Computed values

zinc-blende AlAs (F-43m), Al on As's site, net spin 1 μB at charge -1 and 0 μB at charge -2 / r2SCAN (remark: such values missed their lab check) / reorganization energy in charge state -1, from the optimized geometry of charge state -2: 0.24 eV / HR factor, q = -1, starting at the q = -2 geometry: 12 / 1D effective phonon energy ħΩ, charge -1, -1/-2 CCD: 18 meV / reorganization energy in charge state -2, from the optimized geometry of charge state -1: 0.23 eV / HR factor, q = -2, starting at the q = -1 geometry: 12 / 1D effective phonon energy ħΩ, charge -2, -1/-2 CCD: 17 meV
ordered Hf₀.₅Zr₀.₅O₂ (#7), iron substituting for hafnium, net spin 6 μB at charge 0 and 5 μB at charge -1 / HSE06 (remark: the same atoms are lower as another defect; the spin is unsure; from an extrapolated curve; such values missed their lab check) / reorganization energy in charge state 0, from the optimized geometry of charge state -1: 1.10 eV / HR factor, q = 0, starting at the q = -1 geometry: 31
diamond cubic Si (Fd-3m), Sn on Si's site next to interstitial N, net spin 1 μB at charge 0 and 0 μB at charge -1, in a metastable form at charge 0 / HISS (remark: such values missed their lab check) / reorganization energy in charge state 0, from the optimized geometry of charge state -1: 0.28 eV / HR factor, q = 0, starting at the q = -1 geometry: 14 / 1D effective phonon energy ħΩ, charge 0, 0/-1 CCD: 20 meV / reorganization energy in charge state -1, from the optimized geometry of charge state 0: 0.20 eV / HR factor, q = -1, starting at the q = 0 geometry: 10 / 1D effective phonon energy ħΩ, charge -1, 0/-1 CCD: 20 meV
β-gallium oxide, niobium substituting for gallium, on the Ga site with 6 O neighbours at a mean 2.00 Å, net spin 0 μB at charge +2 and 1 μB at charge +1 / DD-r2SCAN (remark: such values missed their lab check) / reorganization energy in charge state +2, from the optimized geometry of charge state +1: 1.13 eV / HR factor, q = +2, starting at the q = +1 geometry: 22 / 1D effective phonon energy ħΩ, charge +2, +2/+1 CCD: 45 meV / reorganization energy in charge state +1, from the optimized geometry of charge state +2: 1.17 eV / HR factor, q = +1, starting at the q = +2 geometry: 23 / 1D effective phonon energy ħΩ, charge +1, +2/+1 CCD: 45 meV